DFT results

formula & symmetry & case & theory & calculated band gap [eV] & observed \\
\hline
rhombohedral ordered Sn$_{0.25}$Si$_{0.75}$ & R3m & - & GW (G0W0@PBE) & 0.62 & - \\
rhombohedral BiO$_{6}$Sc$_{3}$ & R3 & - & DFT-PBE & 3.08 & - \\
hexagonal NZr & P6$_{3}$/mmc & -1.5% (11-20) biaxial strain, out-of-plane dimension fixed & DFT (LDA) & 0.00 & unstrained NZr (NaCl type, Fm-3m): band gap 0 eV (a metal, no gap) \\
La2YLuO6 & Pm & on the lattice of La2YScO6 & DFT (r2SCAN) & 3.64 & - \\
GaAlN2 & P3m1 & - & HSE06@PBE & 4.22 & - \\
tetragonal Ag$_{3}$NbSe$_{4}$ & P-42m & - & DFT (r2SCAN) & 0.96 & - \\
β′-MoO$_{3}$ & P2$_{1}$/c & (001) biaxial strain, ε = +1% & PBE0 & 3.11 & unstrained MoO3 (α): band gap 3.0 eV (approximate, reported values vary from 2.7 to 3.2 eV) \\
AgLiZnS2 & I-4m2 & - & HSE06@PBE & 1.66 & - \\